First-principles data

With HSE06, we obtain for interstitial Pd (Pd_i) in tetragonal BTO (remark: the perfect host is probably unstable at 0 K; a lower state may be missing; this method missed its lab check on levels) a zero phonon line (hole capture at charge +1) of 2.93 eV, a relaxation energy (hole capture at charge +1) of 1.30 eV, a mean phonon energy (hole capture at charge +1) of 64 meV, a lower bound on the Huang Rhys factor (hole capture at charge +1) of 20.4, a classical barrier to nonradiative capture (hole capture at charge +1) of 0.51 eV and an emission peak if radiative (hole capture at charge +1) of 1.63 eV.
Calculations on Bi on Cd's site in wurtzite CdS (space group P63mc) with DD-RSH-CAM (remark: a charge may not be stable) yield a zero phonon line (electron capture at charge +2) of 2.53 eV, a relaxation energy (electron capture at charge +2) of 0.38 eV, a mean phonon energy (electron capture at charge +2) of 36 meV, a lower bound on the Huang Rhys factor (electron capture at charge +2) of 10.4, a classical barrier to nonradiative capture (electron capture at charge +2) of 3.04 eV and an emission peak if radiative (electron capture at charge +2) of 2.15 eV.
With r2SCAN+rVV10 with HSE06 band edges, we obtain for Bi on the Se site (Bi_Se) in monoclinic arsenic selenide (space group P21/c) (on the 4e site with 2 As neighbours at a mean 2.45 Å) (remark: this method missed its lab check on levels) a zero phonon line (hole capture at charge -1) of 1.10 eV, a relaxation energy (hole capture at charge -1) of 0.13 eV, a mean phonon energy (hole capture at charge -1) of 20 meV, a lower bound on the Huang Rhys factor (hole capture at charge -1) of 6.6, a classical barrier to nonradiative capture (hole capture at charge -1) of 1.79 eV and an emission width at 300 K (hole capture at charge -1) of 0.20 eV.
With HSE06, we obtain for interstitial Cu (Cu_i) in ordered Mg0.5Zn0.5O (space group Pmc21) (an ordered alloy) (remark: a lower state may be missing; this method missed its lab check on levels) a zero phonon line (electron capture at charge +2) of 2.87 eV, a relaxation energy (electron capture at charge +2) of 1.61 eV, an emission peak if radiative (electron capture at charge +2) of 1.26 eV and an emission width at 300 K (electron capture at charge +2) of 0.78 eV.